Calculated properties

hexagonal Al₂BaO₄ [P6₃] by HSE06 => net spin moment 0.0 μB per atom
tetragonal sodium silver chloride Na₄Ag₃Cl₇ [I4/mmm] by r²SCAN+rVV10 => net spin moment 0.0 μB per atom
orthorhombic molybdenum zinc nitride Mo₂ZnN [Cmcm] by PBE => net spin moment 0.0 μB per atom
Hf6CoBe2 [Immm] by r2SCAN => net spin moment 0.0 μB per atom
rock-salt BiGd by r2SCAN => net spin moment 0.0 μB per atom
MnSbF7 [C2/m] by r²SCAN+rVV10 => net spin moment 0.0 μB per atom
rhombohedral MnCsBrCl₃ [R3] by r²SCAN+U+rVV10 => net spin moment 0.7 μB per atom
monoclinic lithium tantalum sulfide Li₄Ta₂S₇ [C2/m] by r2SCAN => net spin moment 0.0 μB per atom
cubic OsTeSe [P2₁3] by r2SCAN => net spin moment 0.0 μB per atom
inverse spinel In₂MgS₄ [Imma] by PBE => net spin moment 0.0 μB per atom
UNb2B4 [Immm] by r2SCAN => net spin moment 0.0 μB per atom
monoclinic beryllium vanadium nitride Be₂VN₃ [Cc] by r2SCAN => net spin moment 0.0 μB per atom